Computed values

Q: What does r²SCAN+rVV10 give for the reaction O-MoCl3(OH)* + H2O → O-MoCl2(OH)2* + HCl (co-reactant's ligand exchange; following O-H* + MoCl5 → O-MoCl4* + HCl and then O-MoCl4* + H2O → O-MoCl3(OH)* + HCl; the grafted Mo is bonded to one O of the surface) on α-cristobalite SiO2(101) surface with a single-silanol density of 4.9 nm⁻² (1.63 nm² slab cell)?
A: The lower bound on the transition state's imaginary frequency is 62 cm-1.